First-principles data

Zr3Si2, (100) film, around 11 angstroms thick, outermost silicon swapped out for gallium by DFT-LDA → density of states within about 0.2 eV of the Fermi level 1.029 states/eV per atom
TaWMo2 in Cmm2, (010) surface, 9.1 Å film by r²SCAN → density of states within about 0.2 eV of the Fermi level 0.708 states/eV per atom
TaW5 (100) surface in P2/m, film 5.5 angstroms in thickness by optB88-vdW → density of states within about 0.2 eV of the Fermi level 0.954 states/eV per atom
PtNiGeSi in Pmn21, (100) surface, 7.0 Å film by GGA-PBEsol → density of states within about 0.2 eV of the Fermi level 0.468 states/eV per atom